At the r2SCAN+rVV10 level, B-doped wurtzite AlN with B on 4.17% of cation sites ((0001) film at +2% biaxial strain, one quasi-random Al46B2N48 cell) shows a volume per cation of 20.89 Å3, a unit-cell c/a ratio of 1.553, an average internal structural parameter u of 0.3868 and an average in-plane normal stress, (σ$_1$ + σ$_2$)/2, tension positive of 9.1 GPa.
According to r2SCAN+rVV10, Ce-doped polar orthorhombic HfO$_2$ (Pca2₁) with Ce on 6.25% of cation sites (clamped to the polar phase's (111) plane at 0% biaxial strain, in its own lowest orientation, one quasi-random Hf30Ce2O64 cell) has a volume per cation of 33.64 Å3 and an average in-plane normal stress, (σ$_1$ + σ$_2$)/2, tension positive of 0.3 GPa.
According to r2SCAN+rVV10, vacancy-compensated Mg-doped Pca2₁ HfO$_2$, Mg on 3.12% of cation sites and vacancies on 1.56% of O sites ((001) film at 0% biaxial strain, one quasi-random Hf31MgO63 cell, uniform polarization reversal through the tetragonal structure) (remark: the tetragonal structure is distorted) has a V‡ per cation site of 33.16 Å3 and a computed E$_{gap}$ (at the transition state) of 4.75 eV.
At the r2SCAN+rVV10 level, silicon-doped tetragonal-phase HfO$_2$ (P42/nmc), doping level 6.25% of cation sites (clamped to the polar phase's (111) plane at -1% biaxial strain, in its own lowest orientation, one quasi-random Hf30Si2O64 cell) (remark: the tetragonal cell is distorted, and is tetragonal only on average) shows a volume per cation of 33.14 Å3 and an average in-plane normal stress, (σ$_1$ + σ$_2$)/2, tension positive of 1.7 GPa.
At the r2SCAN+rVV10 level, AlN (wurtzite), Mg content 25% and V content 12.5% of cation sites (stress-free, one quasi-random Al30Mg12V6N48 cell) shows a volume per cation of 21.98 Å3, a unit-cell c/a ratio of 1.580 and an average internal structural parameter u of 0.3846.
At the r2SCAN+rVV10 level, the tetragonal polymorph of HfO$_2$ (P42/nmc) (clamped to the polar phase's (101) plane at +1% biaxial strain, in its own lowest orientation) shows a volume per cation of 33.17 Å3 and an average in-plane normal stress, (σ$_1$ + σ$_2$)/2, tension positive of 1.7 GPa.
At the r2SCAN+rVV10 level, monoclinic (P21/c) HfO2 with Gd on 6.25% of the cation sites and compensating vacancies on 1.56% of the O sites (clamped to the polar phase's (111) plane at +1% biaxial strain, in its own lowest orientation, one quasi-random Hf30Gd2O63 cell) (remark: the monoclinic phase is strongly distorted) shows a volume per cation of 35.65 Å3 and an average in-plane normal stress, (σ$_1$ + σ$_2$)/2, tension positive of 5.3 GPa.
At the r2SCAN+rVV10 level, GaN (wurtzite), Ca content 12.5% and Si content 12.5% of cation sites (stress-free, one quasi-random Ga36Ca6Si6N48 cell, lowest unconstrained path found for polarization reversal in 48 formula units) shows a V‡ per cation site of 23.77 Å3, a ratio of lattice constants c/a at the transition state of 1.620 and a computed E$_{gap}$ (at the transition state) of 1.75 eV.
According to r2SCAN+rVV10, Hf$_{0.5}$Zr$_{0.5}$O$_2$:Ti (6.25 cat%) in the monoclinic P21/c phase (clamped to the polar phase's (111) plane at +1% biaxial strain, in its own lowest orientation, one quasi-random Hf15Zr15Ti2O64 cell) has a volume per cation of 32.80 Å3 and an average in-plane normal stress, (σ$_1$ + σ$_2$)/2, tension positive of -5.1 GPa.
At the r2SCAN+rVV10 level, vacancy-compensated Lu-doped Pca2₁ Hf$_{0.5}$Zr$_{0.5}$O$_2$, Lu on 6.25% of cation sites and vacancies on 1.56% of O sites ((001) film at 0% biaxial strain, one quasi-random Hf15Zr15Lu2O63 cell) shows a volume per cation of 33.75 Å3, an avg. polar displacement of anions vs. ideal fluorite lattice sites of 0.273 Å and an average in-plane normal stress, (σ$_1$ + σ$_2$)/2, tension positive of 0.0 GPa.
At the r2SCAN+rVV10 level, wurtzite-type Al$_{0.67}$Sc$_{0.33}$N containing Hf at 12.5% of cation sites and charge-balancing cation vacancies at 4.17% of cation sites (stress-free, one quasi-random Al24Sc16Hf6N48 cell) shows a volume per cation of 23.76 Å3, a unit-cell c/a ratio of 1.413 and an average internal structural parameter u of 0.4281.
According to r2SCAN+rVV10, antipolar o-Hf$_{0.5}$Zr$_{0.5}$O$_2$ (Pbca) with 6.25% Gd cation substitution compensated by 1.56% vacancies on the O sublattice (clamped to the polar phase's (111) plane at -1% biaxial strain, in its own lowest orientation, one quasi-random Hf15Zr15Gd2O63 cell) has a volume per cation of 33.36 Å3 and an average in-plane normal stress, (σ$_1$ + σ$_2$)/2, tension positive of -3.7 GPa.